Crystal & Symmetry & Case & Functional & Result \\
\hline
In$_3$Ga$_3$SbAs$_5$ & Cm & - & PET-MAD-S 1.6 (machine-learned potential) & polycrystalline longitudinal elastic wave velocity v$_l$ 4.177 km/s; transverse sound velocity v$_t$ of the polycrystalline aggregate 2.342 km/s; θ$_D$^el 260.0 K \\
cesium gold sulfide (Cs$_4$Au$_6$S$_5$) & P31m & neutral vacant S site (Va$_{S}$) (3-fold site), 30 atoms per supercell, pure elements as reference & PET-MAD-S 1.6 (machine-learned potential) & energy of formation 1.92 eV \\
GaIn$_2$P$_2$As & P3m1 & Cd-for-Ga substitution (Cd$_{Ga}$), site fraction 1/4 & PET-OMAD-S+D3(BJ) (machine-learned potential) & energy of substitution 1.09 eV \\
Ti2AlC MAX phase & P63/mmc & Zn substituting for Al, 12.5% Zn & GGA-PBEsol & unit-cell parameter a 3.037 Å; unit-cell edge length c 13.65 Å; ⟨d⟩ from the doped site to its 12 NNs 2.951 Å; lattice volume change on a per-atom basis -0.069 % \\